First-principles data

r2SCAN meta-GGA gives Zn_{Be} in wurtzite beryllium oxide (defect charge of -2) a distance from Zn to O (the 2 nearest O) of 1.98 Å, a stretching force constant between Zn and O (the 2 nearest O) of 7.6 eV/Å², a distance from Zn to O (the 3rd nearest O) of 2.09 Å, a stretching force constant between Zn and O (the 3rd nearest O) of 4.5 eV/Å², a distance from Zn to Be (the nearest Be) of 2.12 Å and a stretching force constant between Zn and Be (the nearest Be) of 7.1 eV/Å².